Mg2Y6N (No. 225) was studied in DFT (r2SCAN), where its D(E) averaged from about 0.2 eV below to about 0.2 eV above E_F equals 0.786 states/eV per atom.